Q: What does a collision-limit estimate on ωB97M-V//PBE0-D3(BJ) give for the gas-phase reaction ZnCl2(NH2Me) → ZnCl2 + MeNH2 (remark: not checked against measurements)?
A: The log10 k∞ (s⁻¹), upper bound, 200 °C is 6.0, the log10 k∞ (s⁻¹), upper bound, 300 °C is 7.8 and the log10 k∞ (s⁻¹), upper bound, 400 °C is 9.1.

Task: estimate the PBEsol result for the band of the O-H stretch of OH bonded to Si (3 modes per cell) at the reacting site before the step O-H* + Hf(OMe)4 → O-Hf(OMe)3* + MeOH on OH-terminated α-cristobalite SiO₂(101) with 4.9 single Si-OH groups per nm² (A_cell = 1.6 nm²).
Answer: mean internuclear distance r of the bonds taking part in the stretch 0.979 Å